First-principles data

Task: estimate the r2SCAN result for K<sub>2</sub>BaW<sub>2</sub>O<sub>8</sub> in R-3m.
Answer: formation energy from the elements -2.6 eV per atom

Q: What does vdW-DF3-opt2 give for AgI<sub>2</sub>Br in Cmcm?
A: The formation energy from the elements is -0.1 eV per atom.

Q: What does r2SCAN give for NbSb in P6<sub>3</sub>/mmc?
A: The formation energy from the elements is -0.2 eV per atom.

Q: What does the Bethe-Salpeter equation (on r²SCAN's bands) give for Na13C4F12 in P4/mmm (gap: HSE06)?
A: The BSE-calculated electron–hole binding energy of the lowest-lying spin-singlet exciton is 3.075 eV, the energy of the first non-dark singlet exciton relative to the lowest singlet is 2370 meV and the singlet–triplet exchange splitting of the lowest exciton is 535.6 meV.